First-principles data

crystal & symmetry & system & functional & remark & result \\
\hline
diamond cubic Si & Fd$\bar{3}$m, cubic & ($\mathrm{Ge_{Si}}$–$\mathrm{Vac_{Si}}$) defect complex, spin state with total moment 1 μB for defect charge -1 and 0 μB for defect charge -2, metastable form of the defect at charge -1 & HISS & such values missed their lab check & vertical photoionization energy (electron release from charge -2) 0.52 eV; vertical emission energy if radiative (hole capture at charge -2) 0.90 eV \\
monoclinic HfO2 & P21/c & Zr on Hf's site, net spin 0 μB at charge 0 and 1 μB at charge -1 & HISS & such values missed their lab check & vertical photoionization energy (electron release from charge -1) 1.24 eV \\
β-Si3N4 & P63/m & Nb on Si's site, net spin 1 μB at charge -2 and 0 μB at charge -3 & HISS & one charge is never the lowest (negative U); such values missed their lab check & vertical photoionization energy (electron release from charge -3) 2.28 eV; vertical emission energy if radiative (hole capture at charge -3) 4.35 eV \\
monoclinic ZrO$_{2}$ & - & point defect $\mathrm{Te_{O}}$, 3-fold Zr-coordinated O site, mean distance 2.09 Å, total magnetic moment 0 μB for q = +8 and 1 μB for q = +7 & DFT-HSE06 & it has rearranged away from the named sites; one charge is never the lowest (negative U); an unsure charge correction; the host also self-traps holes; such energies were too low in their lab check & vertical photoionization energy (hole release from charge +8) 3.97 eV \\
β-Ga$_{2}$O$_{3}$ & C2/m, monoclinic & point defect $\mathrm{As_{O}}$, 3-fold Ga-coordinated O site, mean distance 1.87 Å, total magnetic moment 0 μB for q = +1 and 1 μB for q = 0, metastable configuration for q = 0 & DFT-r2SCAN & one charge is never the lowest (negative U); such energies were too low in their lab check & vertical photoionization energy (electron release from charge 0) 1.90 eV \\
InGaZnO4 & P2/m & N on O's site, with its cations ordered, on the O site with 3 In + 1 Zn neighbours at a mean 2.12 Å, net spin 1 μB at charge +4 and 2 μB at charge +3, in a metastable form at charge +3 & DD-r2SCAN & it has rearranged away from the named sites; one charge is never the lowest (negative U); an unsure charge correction; such values missed their lab check & vertical photoionization energy (electron release from charge +3) 2.21 eV; vertical emission energy if radiative (hole capture at charge +3) 1.87 eV \\
α-quartz SiO2 & P3221 & Mg on Si's site next to interstitial H, net spin 1 μB at charge -2 and 0 μB at charge -3 & DFT-r2SCAN & one charge is never the lowest (negative U); the pair isn't bound at some charges; an unsure charge correction; such energies were too low in their lab check & vertical photoionization energy (electron release from charge -3) 3.85 eV; vertical emission energy if radiative (hole capture at charge -3) 2.75 eV \\
Hf1 O4 Zr1 & Pc, monoclinic & point defect $\mathrm{Vac_{O}}$, O site, 2 Hf + 2 Zr neighbours at a mean 2.19 Å, net moment 1 μB at charge -1 and 0 μB at charge -2 & DFT-HSE06 & such energies were too low in their lab check & vertical photoionization energy (electron release from charge -2) 1.10 eV \\